Crystal	Space group	Method	Result
GaIn3Pt2Sc2	Cm	r²SCAN	mean Sc Bader volume 12.4 Å³; mean Pt Bader volume 26.0 Å³; mean In Bader volume 21.5 Å³; mean Ga Bader volume 16.1 Å³
Sc4Pt3Sn	R-3m	r²SCAN	shear modulus μ 29.9 GPa; modulus of elasticity 83.3 GPa; Poisson coefficient 0.39; theoretical density 9.75 g/cm^3; incompressibility K 127 GPa; universal anisotropy index A^U 0.45